Simulation summary

| crystal | space group | case | theory | remark | result |
|---|---|---|---|---|---|
| solid Sn(StBu)4 | - | molecular crystal, space group P-421c, 2 formula units per primitive cell | rev-vdW-DF2 | - | mean Sn-S bond length 2.443 Å; shortest intermolecular H-H contact 2.34 Å; shortest intermolecular S-H contact 3.11 Å; shortest intermolecular C-H contact 3.05 Å |
| gaseous HfCl3(NMe2) | - | name: trichloro(dimethylamido)hafnium | r²SCAN-D4//ωB97X-D3(BJ) | not checked against measurements | vertical ionization energy 8.84 eV; adiabatic ionization energy 8.34 eV; adiabatic electron affinity 0.62 eV; anion vertical detachment energy 1.68 eV |
| solid Zn(C5H14N2)Cl2 (C5H14N2 has SMILES CN(C)CCCN) | - | molecular crystal, space group P21/c, 8 formula units per primitive cell | rev-vdW-DF2 | this method missed its lab check on differences between like compounds; this functional's sublimation energies depend on the pseudopotentials | static sublimation energy (no vibrations) 150.5 kJ/mol; sublimation enthalpy at 298 K (estimated as the static energy minus 2RT) 145.6 kJ/mol; energy to separate the crystal into unrelaxed molecules 170.3 kJ/mol; energy change of a free molecule on relaxing from its shape in the crystal -19.8 kJ/mol |
| freestanding (001)-oriented film of θ-phase Al2O3 (C2/m, 4 cation layers thick) | - | indexed on a 11.8 × 2.9 × 5.6 Å cell, bare | r²SCAN+rVV10 | not checked against measurements | energy of the crystal that it was cut from relative to the bulk α (corundum, R-3c) phase 76.9 meV per cation |
| MoO(CH3)* → MoO* + CH3* on Mo(110) | - | - | RPBE//rev-vdW-DF2 | - | activation barrier from the adsorbed reactant 0.48 eV |
| an isolated pair of neutral N and Si atoms | - | lowest electronic state found, classical scattering by the repulsive part of the potential, by centre-of-mass energy | scalar-relativistic Hartree-Fock | not checked against measurements; the basis may hold a barely bound electron too tightly | momentum-transfer cross section (at 3000 eV) 0.156 Å² |
| amorphous 1:3:2 indium-gallium-zinc oxide | - | Zn atom (bonded to 4 O; 3.85 Å from the defect) at an O vacancy (charge +2; the missing O was bonded to 1 In, 1 Ga and 2 Zn; nearest metals In at 2.4 Å, Zn at 2.5 Å, Zn at 2.8 Å, Ga at 3.0 Å and Ga at 3.3 Å) | LAK on r²SCAN geometries | such values missed their lab check; a learned potential made the glass | quadrupole coupling C_Q of ⁶⁷Zn 26.3 MHz |
| gaseous (tert-butyl)tris(dimethylamido)tin (Sn(tBu)(NMe2)3) | - | C atom (bonded to 3 H and C; one of 3 alike), isolated molecule | PBEsol ΔSCF on r²SCAN+rVV10 geometries | - | core-level C 1s binding energy (from the vacuum level, calibrated to one measured line) 290.33 eV; core-level C 1s binding-energy shift (relative to C bonded to 4 H in gaseous CH4) -0.51 eV |
| the fcc Rh(111) / 3.6 C atoms per nm² / fcc Rh(111) junction | - | listed from the bottom up, close-packed rows parallel, the two leads aligned | PBEsol + Landauer transport | the same calculation in r2SCAN missed its lab check on sharp joins of pure metals; an idealized interface | specific resistance 0.123 fΩ m²; mean electron reflection probability 21.0 %; Landauer conductance per area 1.712 ×10¹⁵ S/m² |
| gaseous Hf(OSi(NH2)3)Cl3 | - | - | ωB97X-D3(BJ) | - | dipole moment 6.95 D |
| CHCHCHCHC adsorbed on the Al/Rh termination of RhAl(110) | - | - | rev-vdW-DF2 | this method missed its lab check | formation energy (against CH4(g) and H2(g)) 6.36 eV |
| gas-phase dissociative ionization e⁻ + Al(iPr)Cl2 → Al(iPr)Cl⁺ + Cl + 2 e⁻ | - | - | PBE0-D3(BJ)//ωB97X-D3(BJ) | not checked against measurements | thermochemical threshold energy at 0 K 11.75 eV |
| gaseous Ta(NtBu)(NEtMe) | - | name: (tert-butylimido)(ethylmethylamido)tantalum | ωB97M-V without VV10//ωB97X-D3(BJ) | - | dipole moment 2.47 D |
| methylated a-SiO2 (SiOCH model) with 2.8 Si-CH3 and 1.4 OH per nm² | - | reaction O-H* + MoOF4 → O-MoOF3* + HF, 1.45 nm² cell | ωB97M-V//r²SCAN+rVV10 | r2SCAN+rVV10 missed its lab check on barriers; one patch of a glass that a learned potential made; the slab may have a lower form | activation barrier (from the adsorbed state) 0.95 eV; transition-state energy (relative to the separated reactants) 0.05 eV |
| H-covered Ir(111) at a coverage of 11.8 H atoms/nm², starting from the clean surface | - | reaction H(g) → H(surface), 0.76 nm² cell | r²SCAN+rVV10 | this method missed its lab check | mean reaction energy (from zero up to this coverage) -2.85 eV |
| 180° (010) wall between ferroelectric domains of Pca21 orthorhombic Hf0.5Zr0.5O2 | - | with the tetragonal pattern reversed and the polar layers shifted by half a cell, cations ordered in planes that alternate along c, at +2% biaxial strain across the polar axis | HSE06 on r²SCAN+rVV10 geometries | not checked against measurements | theoretical band gap (of a single domain, on the supercell's k-mesh) 5.59 eV; theoretical band gap (with the walls, on the supercell's k-mesh) 5.33 eV; valence band edge relative to a single domain's 0.11 eV; conduction band edge relative to a single domain's -0.15 eV |
| a-HfO2 with an OH site density of 6.7 sites/nm² | - | reaction Hf(NEtMe)4 → HfC12H32N4(H)* (in which the surface's O-H bond parts, with what it took from the surface in brackets; Hf(NEtMe)4 = tetrakis(ethylmethylamido)hafnium) at a full inhibitor layer of aniline (bound by aniline + OH* → C6H6N* + H2O; 4.2 per nm²), less one molecule per cell,, 1.19 nm² cell, gas at 10 Pa | transition-state theory on HSE06-D3(BJ)//r²SCAN+rVV10 | not checked against measurements; crowded by its periodic images; one patch of a glass that a learned potential made; the product can fall back, so it assumes a further step that takes 1 s; with estimated vibrations | log10 of the net rate per site in s⁻¹, ignoring competing reactions (150 °C) -6.6; log10 of the net rate per site in s⁻¹, ignoring competing reactions (250 °C) -9.2; log10 of the net rate per site in s⁻¹, ignoring competing reactions (350 °C) -11.0 |
| transition state for gas-phase abstraction from SiHCl3 by atomic chlorine to give SiCl3 and HCl | - | doublet path | ωB97X-D3(BJ) | - | Si-H distance (breaking bond) 1.47 Å; Si-H Mayer bond order (breaking bond) 0.93; Cl-H distance (forming bond) 2.82 Å; Cl-H Mayer bond order (forming bond) 0.00 |
| the gas-phase dissociation SnCl3(acac) → SnCl3 + acac | - | acac: acetylacetonato | B2GP-PLYP-D3(BJ)//ωB97X-D3(BJ) | not checked against measurements | bond dissociation energy at 0 K 3.22 eV |
| one Ru atom on free-standing monolayer 1H-MoSe2 with two neighbouring empty Se columns | - | where it lands, in a periodic sheet of 77 atoms | r²SCAN+rVV10 | - | highest filled level relative to the vacuum (on the atom's side) -5.16 eV; lowest empty level relative to the vacuum (on the atom's side) -4.71 eV |
| amorphous In-Ga-Zn oxide (In:Ga:Zn = 2:1:1) | - | O atom (bonded to 1 In, 1 Ga and 1 Zn; 2.92 Å from the defect) at an O vacancy holding one H (charge +1; as H on metal; the missing O was bonded to 4 In; nearest metals In at 2.0 Å, In at 2.3 Å, In at 2.5 Å, In at 2.7 Å and In at 3.6 Å) | r²SCAN | such values missed their lab check; a learned potential made the glass | quadrupole coupling C_Q of ¹⁷O 2.35 MHz; field-gradient asymmetry η 0.65 |
| hydroxylated (001) surface of anatase TiO2 with 4.7 terminal OH groups per nm² | - | O atom (in C9H21O6Ti; bonded to C and O; accepting an H bond from O) of the adsorbed product of the step O-Ti(OiPr)3* + O3 → O-Ti(OiPr)2(OCMe2-OOOH)* (earlier: Ti(OiPr)4 binds at O-H and loses OiPr as iPrOH), coverage 0.78 per nm² | r²SCAN ΔSCF on r²SCAN+rVV10 geometries | its lab check passed, but had no case like this; the real surface's full reconstruction is left out; the product may have lower forms | core-level O 1s binding energy (from the vacuum level of the adsorbate-free surface, calibrated to one measured line) 538.22 eV; core-level O 1s binding-energy shift (relative to the substrate's own line) 2.57 eV; initial-state part of the O 1s shift (relative to the substrate's own line) 1.47 eV; final-state (screening) part of the O 1s shift (relative to the substrate's own line) 1.10 eV |
| wurtzite Al0.75Sc0.25N with O on 6.25% of the anion sites and compensating vacancies on 2.08% of the cation sites | - | (0001) film at +1% biaxial strain, one quasi-random Al35Sc12N45O3 cell, single domain | r²SCAN+rVV10 | this method missed its lab check | piezoelectric constant d33,f of a clamped film (along its normal) 10.12 pm/V |
| bare TiN(100) versus amorphous SiO2 with 4.1 OH per nm² | - | initial uptake of bis(cyclopentadienyl)dihydridomolybdenum after the inhibitor aniline (100 Pa; a layer with a one-molecule gap in each cell wherever it stays), precursor at 10 Pa | transition-state theory on rev-vdW-DF2//r²SCAN+rVV10 (no better than guessing on published processes) | this method missed its lab check on sticking probabilities; first steps on ideal surfaces, not a film's selectivity; one patch of a glass that a learned potential made; the slab has a lower form; this approach missed its lab check on selectivity; uptake on SiO2 may be too high; uptake on TiN(100) is rough | log10 of the uptake rate on TiN(100) over that on SiO2 (350 °C) -24.5 |
| GaAs | - | native gallium interstitial, charge +1 | r²SCAN | such values missed their lab check, which had only other elements; one k-point can split like atoms by about 0.3 eV | initial-state Ga 2p binding-energy shift from the perfect crystal (one atom 0.0 Å from the defect's centre) -0.29 eV; initial-state Ga 2p binding-energy shift from the perfect crystal (mean over 4 atoms 2.6 Å from the defect's centre) 0.46 eV; initial-state Ga 2p binding-energy shift from the perfect crystal (mean over 5 atoms 4.7 Å from the defect's centre) 0.21 eV |
| amorphous Si4O5N2 | - | one HF molecule, at one cell's bottleneck, centred 1.86 Å from the nearest atom of the undisturbed glass, closest contact H to O 1.43 Å | rev-vdW-DF2 on r²SCAN+rVV10 geometries | not checked against measurements; a learned potential made the glass; for the intact gas, which may also react with the glass; the gas reacts beyond the saddle | barrier to permeation (highest point of the easiest path through the glass, relative to the free gas) 0.41 eV; barrier to diffusion (highest point of the easiest path through the glass, relative to the lowest site) 0.92 eV |
| hexagonal Ru | P6_3/mmc | impurity-diffusion jump of one molybdenum atom into a neighboring ruthenium vacancy, 2.64 Å jump with fractional vector 0.33, 0.67, 0.5 | GGA-PBEsol | not checked against measurements | energy barrier 1.67 eV |
| gas-phase reaction ZnH2 + H2O → ZnH(OH) + H2 | - | - | transition-state theory on ωB97M(2)//PBE0-D3(BJ) | not checked against measurements; the barrier from the reactants' complex may be much higher | log10 of the rate per molecule in s⁻¹ under 100 Pa of the co-reactant (200 °C) -3.7; log10 of the rate per molecule in s⁻¹ under 100 Pa of the co-reactant (300 °C) -2.3; log10 of the rate per molecule in s⁻¹ under 100 Pa of the co-reactant (400 °C) -1.3 |
| gaseous MoOClI⁺ | - | doublet, cation of: chloroiodooxomolybdenum | ωB97X-D3(BJ) | - | harmonic wavenumber (mode 1 of 6 in ascending order) 79 cm-1; harmonic wavenumber (mode 2 of 6 in ascending order) 146 cm-1; harmonic wavenumber (mode 3 of 6 in ascending order) 221 cm-1; harmonic wavenumber (mode 4 of 6 in ascending order) 317 cm-1; harmonic wavenumber (mode 5 of 6 in ascending order) 499 cm-1; harmonic wavenumber (mode 6 of 6 in ascending order) 1155 cm-1 |
| gaseous IrF2(NH2)⁺ | - | cation of: amidodifluoroiridium | ωB97M-V//ωB97X-D3(BJ) | - | ground-state spin multiplicity 2 |
| ZnO | - | nitrogen substitutional on oxygen adjacent to a vacant zinc site, charge +1, spin 1, about C1 symmetry, nucleus: O with 4 Zn at 1.94 to 1.98 Å, 3.34 Å from the atom with the most spin | HSE | - | principal ¹⁷O hyperfine value (smallest in size) -2.32 MHz; principal ¹⁷O hyperfine value (middle in size) -2.41 MHz; principal ¹⁷O hyperfine value (largest in size) -6.32 MHz; core-polarization part of the isotropic ¹⁷O hyperfine coupling 0.93 MHz |
| amorphous 4:1:1 indium-gallium-zinc oxide | - | hydroxyl's O at interstitial H (charge +1) | LAK with a full core hole on r²SCAN geometries | such values missed their lab check; a learned potential made the glass; some sites aren't minima in HSE06; some sites include a lasting rearrangement of the glass | onset of the O K-edge absorption (where the cross-section reaches 0.25 Mb, with 1 eV broadening, calibrated to ZnO's measured peak, mean over 16 sites) 533.33 eV; onset of the O K-edge absorption (where the cross-section reaches 0.25 Mb, with 1 eV broadening, calibrated to ZnO's measured peak, lowest of 16 sites) 532.81 eV; onset of the O K-edge absorption (where the cross-section reaches 0.25 Mb, with 1 eV broadening, calibrated to ZnO's measured peak, highest of 16 sites) 533.97 eV; scatter (1σ) of the onset of the O K-edge absorption (over 16 sites) 0.30 eV; onset of the O K-edge absorption (where the cross-section reaches 0.25 Mb, with 1 eV broadening, calibrated to ZnO's measured peak, mean over the 3 sites where it's bonded to 2 In) 533.01 eV; onset of the O K-edge absorption (where the cross-section reaches 0.25 Mb, with 1 eV broadening, calibrated to ZnO's measured peak, mean over the 5 sites where it's bonded to 2 In and 1 Zn) 533.30 eV |